Computed values

| crystal | system | functional | remark | result |
|---|---|---|---|---|
| amorphous oxide of Ga and Zn in the atomic ratio 5:1 | O atom (neighbours Ga at 1.81 Å (which has 4 O), Ga at 1.90 Å (3 O), Ga at 1.97 Å (5 O); 3.77 Å from the defect) at an O vacancy holding one H (charge 0; as H on metal; the missing O was bonded to 3 Ga; nearest metals Ga at 1.8 Å, Ga at 1.9 Å, Ga at 2.8 Å, Ga at 2.9 Å and Zn at 3.4 Å) | r2SCAN meta-GGA | not checked against measurements; a learned potential made the glass; the structure isn't a minimum in HSE06; this form is never the stable one in HSE06 | isotropic ¹⁷O hyperfine coupling -82.0 MHz; principal ¹⁷O hyperfine value (smallest in size) -66.0 MHz; principal ¹⁷O hyperfine value (middle in size) -66.0 MHz; principal ¹⁷O hyperfine value (largest in size) -114 MHz |
| the gas-phase reaction Ge(tfac)2 → Ge(tfac) + tfac | tfac: trifluoroacetylacetonato | PBE0-D3(BJ) | - | shortest Ge-O distance to the leaving ligand in the reactant 1.953 Å; longest Ge-O distance to the leaving ligand in the reactant 2.190 Å; total Wiberg-Mayer bond order to the leaving ligand 0.90; Bader charge on the leaving ligand in the reactant -0.71 e; electronic dissociation energy to unrelaxed fragments 424 kJ/mol |
| CoSi-on-CoSi(100) thermal ALD (Co/Si-terminated starting surface, Co(CO)₃(NO) pulse, then SiHCl₃ pulse, then H₂ pulse) | doses: 10 Pa for 2 s then 100 Pa for 10 s then 100 Pa for 10 s, with 5 s purges | a mean-field microkinetic model on optB88-vdW//rev-vdW-DF2 (worse than guessing on published processes) | this model missed its lab check; growth from the precursor alone may be false; the model has no sink for the precursor's carbon, so any that stays limits growth; saturation is unsure, as dense layers rebuild the surface; self-limited growth, off the film's composition | net Co growth per cycle (200 °C) 18 atoms/nm²; net Si growth per cycle (200 °C) 1.0 atoms/nm²; net Co growth per cycle (300 °C) 16 atoms/nm²; net Si growth per cycle (300 °C) 2.1 atoms/nm²; net Co growth per cycle (400 °C) 26 atoms/nm²; net Si growth per cycle (400 °C) 0.00 atoms/nm² |
| second transition state in the aqueous cleavage of the Ga-P bond of Ga(OH)2(H2O)-PH2 (a cluster model of GaP) by acid hydrolysis with H3O⁺ | 4 further explicit waters, etchant at 1 mol/L, hydrolysis; at this point: Ga-P breaks | B3LYP-D4/C-PCM | - | Ga-P distance (bond to the leaving group) 3.056 Å; magnitude of the imaginary frequency 52 cm-1 |
| scission of surface-bound Ni(C₂H₅)Cl into surface-bound NiCl and C₂H₅ on the Al/Ni termination of NiAl(110) | - | optB88-vdW//rev-vdW-DF2 | the same calculation in rev-vdW-DF2 missed its lab check | activation barrier from the adsorbed reactant 0.59 eV |
| clean RuAl(110) | Cl atom (bonded to Al and 2 Ru of the surface) of reacted SiH3Cl (split into SiH (on Ru), 2 × H (on Ru) and Cl (on Al and Ru)), coverage 1.00 × 10¹⁴ cm⁻² | r2SCAN+rVV10 | other products may be lower | bond length Cl-Al (to the surface) 2.43 Å; shortest bond length Cl-Ru (to the surface) 2.48 Å; longest bond length Cl-Ru (to the surface) 2.49 Å; height above the adsorbate-free surface's top heavy atom 1.9 Å |
| the reactant complex of the gas-phase reaction MoO2Br2 + Si(OCH3)(OSiH3)3 → MoO(OSi(OSiH3)3)(CH3O)Br2 | singlet; second reactant: a molecular model of a methoxy group; surface modeled: silica | ωB97X-D3(BJ) | - | Si-O distance (bond that the reaction breaks) 1.67 Å; Si-O Mayer bond order (bond that the reaction breaks) 0.96; Mo-O distance (bond that the reaction forms) 2.43 Å; Mo-O Mayer bond order (bond that the reaction forms) 0.17; Si-O distance (bond that the reaction forms) 2.94 Å; Si-O Mayer bond order (bond that the reaction forms) 0.02 |
| Au atom dissolved interstitially in amorphous Ti₃₇Al₂₇C₃₆ | inserted into the largest voids, then relaxed, average over sites | r2SCAN meta-GGA | this method missed its lab check; a learned potential made the glass; single hops understate the barrier to diffusion | barrier of the easiest single hop 0.93 eV; solution energy at the easiest hop's saddle (against bulk Au) 0.51 eV |
| GaAs(110), with one OH on each top Ga and one H on each top As | Cl atom (in ClMoO2; bonded to Mo) of the adsorbed product of the step O-H* + MoO2Cl2 → O-MoO2Cl* + HCl, coverage 0.74 per nm² | r2SCAN+rVV10 | the surface is metastable, as it has a lower form; the product may have lower forms | bond length Cl-Mo 2.26 Å; height above the adsorbate-free surface's top heavy atom 3.3 Å |
| the reaction CH3OH* → CH2OH* + H* on Ru(10-11) | - | rev-vdW-DF2 | not checked against measurements | reaction energy (each species adsorbed separately) -0.46 eV |
| SiH₃OH adsorbate on Mo(321) | - | optB88-vdW//rev-vdW-DF2 | the same calculation in rev-vdW-DF2 missed its lab check; some starts fell apart, so it may be short-lived | adsorption energy (negative if bound) -2.25 eV; formation energy (against H2O(g), SiH4(g) and H2(g)) -2.94 eV |
| gas-phase reaction Si(OCH3)3(CH2CH2CH3) + Si(OH)(CH3)(OSiH3)2 → Si(CH3)(OSiH3)2(OSi(OCH3)2(CH2CH2CH3)) + CH3OH | second reactant: a molecular model of a silanol beside a methyl; surface modeled: a low-k organosilicate | ωB97X-D3(BJ) | - | reaction entropy at 298 K and 1 bar -59.2 J/(mol K); zero-point contribution to the reaction enthalpy 4.2 kJ/mol |